DFT results

CdIn₂SiN₄ (I4̄2m, tetragonal) by PBEsol → m_e* 0.12 m_0
YGaAl₂N₄ (Pmm2, orthorhombic) by BLYP → m_e* 0.60 m_0